First-principles data

r²SCAN gives the (0001) surface of MgZrO3 (R-3) (9.4 Å film) an electron affinity χ of 1.06 eV. HSE06 predicts that the (0 0 1) face of CsAuSe$_{3}$ (C2/c, monoclinic) (10.6 Å thick) has an electron affinity χ of 3.05 eV. HSE06 gives the (010) surface of AgCdInSe3 (Cm) (4.3 Å film) a theoretical lowest direct band-gap energy E$_{dir}$ of 2.358 eV. PET-MAD-S 1.6 (machine-learned potential) predicts that Ag$_{4}$In (I4/m, tetragonal) has a B$_{0}$ of 77 GPa.